DFT results

* underdense amorphous InGaZnO₄ of density 4.75 g/cm³, O atom (neighbours Zn at 1.91 Å (which has 3 O), In at 2.10 Å (5 O), In at 2.10 Å (4 O); 2.87 Å from the defect) at an O vacancy (charge 0; the missing O was bonded to 2 In, 1 Ga and 1 Zn; nearest metals Zn at 1.8 Å, Ga at 1.9 Å, In at 2.6 Å, In at 2.6 Å and Ga at 3.3 Å): LAK with a full core hole on r²SCAN geometries (remark: such values missed their lab check; a learned potential made the glass) E_onset(with defect) − E_onset(without defect) for the same atom's O K-edge absorption -0.08 eV, O K-edge XANES centroid shift (same atom, with defect minus without) 0.12 eV